{"compound": "CoCu2", "space_group": "P2/m", "method": "HSEsol", "electronic DOS in a window of about ±0.2 eV centered on the Fermi energy [states/eV per atom]": 0.224, "spin polarization ratio near the Fermi energy [%]": -8.99, "maximum atom-resolved spin moment [μB]": 2.205}
{"compound": "Ta2Co3Au2", "space_group": "R-3m", "system": "(0001) surface, 19.9 Å film", "method": "HISS", "remark": "doubtful: the cells may be in different spin or electronic states, so their differences needn't come from the stated change", "electronic DOS in a window of about ±0.2 eV centered on the Fermi energy [states/eV per atom]": 0.394}